According to r²SCAN+rVV10 on rescaled r²SCAN geometries, S trapped at a vacancy of Ru in ruthenium dioxide [P4_2/mnm] (S next to 3 O) (remark: not checked against measurements; run without spin, though r2SCAN would give the crystal moments) has a binding energy of interstitial S to the vacancy (positive if they attract, without zero-point energy) of 4.77 eV and a binding energy of interstitial S to the vacancy (positive if they attract, with zero-point energy from r2SCAN) of 4.80 eV.

At the PBEsol on rescaled r²SCAN geometries level, S trapped at a vacancy of Al in trinickel aluminide [Pm-3m] (S next to 12 Ni) (remark: not checked against measurements; run without spin, though r2SCAN would give the crystal moments) shows a binding energy of interstitial S to the vacancy (positive if they attract, without zero-point energy) of 3.05 eV and a binding energy of interstitial S to the vacancy (positive if they attract, with zero-point energy from r2SCAN) of 3.10 eV.

At the DFT-r2SCAN level, S trapped at a vacancy of Si in tantalum disilicide [P6_222] (S next to 5 Ta and 7 Si) (remark: not checked against measurements) shows a binding energy of interstitial S to the vacancy (positive if they attract, without zero-point energy) of 6.18 eV and a binding energy of interstitial S to the vacancy (positive if they attract, with zero-point energy) of 6.19 eV.